Computed values

slab of orthorhombic Hf₀.₅Zr₀.₅O₂ between the (001) faces of two tungsten electrodes, with a further 6.0 O atoms per square nanometre, Zr atom (bonded to 7 O at 2.08 to 2.60 Å; 3.4 Å from the defect's centre; 2.9 Å into the orthorhombic Hf0.5Zr0.5O2 from the electrode's outer plane that the polarization points towards) at H on O's site (1.1 Å outside the electrode's outer plane that the polarization points towards) in a stack
functional: r²SCAN
remark: one small model of the interface; the stack has a lower, rebuilt form; includes a wider rearrangement of the stack
ground-state atoms-in-molecules (AIM) charge on Zr: 2.55 e
electron gain Δn at the core-hole site (bands within ~1 eV of EF): 0.82

HfZrO4 (Pc), interstitial H next to interstitial H, polar orthorhombic phase, Hf and Zr in alternate (001) planes, charge -2
functional: r²SCAN
net atomic charge from Bader analysis for one Zr atom 1.6 Å from the center of the defect: 2.51 e
net atomic charge from Bader analysis for one Zr atom 1.9 Å from the center of the defect: 2.61 e
O Bader charge averaged over 2 atoms located 2.0 Å from the center of the defect: -1.31 e
net atomic charge from Bader analysis for one O atom 2.4 Å from the center of the defect: -1.32 e
net atomic charge from Bader analysis for one Hf atom 2.5 Å from the center of the defect: 2.59 e
net atomic charge from Bader analysis for one O atom 2.7 Å from the center of the defect: -1.32 e

α-quartz silicon dioxide (P3₂21), C substituting for Si complexed with Zr substituting for Si (C_{Si}–Zr_{Si}), charge 0, atom: Zr with 4 O at 1.93 to 1.97 Å, part of the defect
functional: r²SCAN
ground-state partial charge on zirconium from Bader analysis: 2.64 e

amorphous ZrO2 between TiN(001) electrodes with 5.2 more O per nm², Zr atom (bonded to 7 O at 2.02 to 2.43 Å; 3.3 Å into the amorphous ZrO2 from the electrode's outer plane) in a stack
functional: r²SCAN
remark: one small model of the interface
ground-state atoms-in-molecules (AIM) charge on Zr: 2.68 e
electron gain Δn at the core-hole site (bands within ~1 eV of EF): 0.50

nickel monoaluminide (NiAl) (Pm-3m), substitutional Zr on the Al sublattice at an anti-phase boundary on (112), with a shift of 1/2[11-1]
functional: r²SCAN
Q_Bader(Zr), site nearest the fault plane: 1.37 e
nearest-neighbor distance of Zr on the site nearest the fault plane: 2.542 angstrom
zirconium Bader net charge away from the fault (bulk-like site): 1.47 e
dNN(Zr) far from the fault: 2.546 angstrom
relaxation volume at a bulk-like site far from the fault plane: 10.4 Å³

platinum (Pt) (Fm-3m), substitutional Zr solute on the Pt site at a coherent (111) twin boundary
functional: r²SCAN
Q_Bader(Zr), site nearest the fault plane: 1.94 e
nearest-neighbor distance of Zr on the site nearest the fault plane: 2.789 angstrom
zirconium Bader net charge away from the fault (bulk-like site): 1.94 e
dNN(Zr) far from the fault: 2.781 angstrom
relaxation volume at a bulk-like site far from the fault plane: 4.2 Å³

monoclinic ZrO2 (P21/c), vacancy of O next to interstitial H, charge -1, on the O site with 4 Zr at 2.15 to 2.27 Å
functional: r²SCAN
net atomic charge from Bader analysis for one Zr atom 1.9 Å from the center of the defect: 2.34 e
net atomic charge from Bader analysis for one Zr atom 2.0 Å from the center of the defect: 2.38 e
net atomic charge from Bader analysis for one Zr atom 2.4 Å from the center of the defect: 2.56 e
O Bader charge averaged over 2 atoms located 2.4 Å from the center of the defect: -1.36 e
net atomic charge from Bader analysis for one O atom 2.7 Å from the center of the defect: -1.30 e
net atomic charge from Bader analysis for one O atom 2.8 Å from the center of the defect: -1.31 e

germanium (Ge) (Fd-3m), Zr substituting for Ge at an intrinsic stacking fault (ISF) on (111), charge 0
functional: r2SCAN (VASP)
Q_Bader(Zr), site nearest the fault plane: 1.4 e
closest zirconium–germanium contact at the position nearest the plane of the fault: 2.587 angstrom
off-center displacement of Zr at the site closest to the fault plane: 1.09 angstrom
zirconium Bader net charge away from the fault (bulk-like site): 1.4 e
shortest Zr–Ge bond length far from the fault: 2.575 angstrom
distance of the Zr atom from its ideal site in the bulk-like region far from the fault: 0.94 angstrom

clean Ir(111), Zr atom (bonded to 3 N and 5 C) of intact adsorbed ZrCp(NMe2)3, coverage 0.98 per nm²
functional: r2SCAN on r2SCAN+rVV10 geometries
remark: at best metastable, as a reacted form is lower
initial-state Bader charge of Zr (no core hole): 2.17 e
Zr Bader charge (core-hole state, incl. hole charge): 1.90 e
Bader electrons gained by the adsorbate upon core-hole creation (overestimates the charge transfer): 0.98

Zr adatom on a free-standing 1H-MoS₂ monolayer containing a single top-layer S vacancy, where it lands from below
functional: r2SCAN+rVV10
atoms-in-molecules (AIM) charge on Zr: 1.40 e
site-projected moment of Zr (Hirshfeld scheme): 1.56 μB
net spin magnetization: 4 μB
shortest zirconium–sulfur distance: 2.47 angstrom
shortest zirconium–molybdenum distance: 3.11 angstrom

bare AlN(10-10), Zr atom (bonded to 4 Cl, and to 2 N of the surface) of intact adsorbed ZrCl4, coverage 1.08 per nm²
functional: r2SCAN on r2SCAN+rVV10 geometries
initial-state Bader charge of Zr (no core hole): 2.33 e

clean RuAl(110), Zr atom (bonded to 4 Cl, and to Ru of the surface) of intact adsorbed ZrCl4, coverage 1.00 per nm²
functional: r2SCAN on r2SCAN+rVV10 geometries
initial-state Bader charge of Zr (no core hole): 1.90 e
Zr Bader charge (core-hole state, incl. hole charge): 1.61 e
Bader electrons gained by the adsorbate upon core-hole creation (overestimates the charge transfer): 1.12